Compound, Symmetry, Functional, Result
YPd6Si, P4/mmm, AM05, E_form -0.7 eV atom⁻¹
ordered Sc₀.₈Ga₀.₂N, No. 71, DD-PBE0, computed band-gap energy 1.1 eV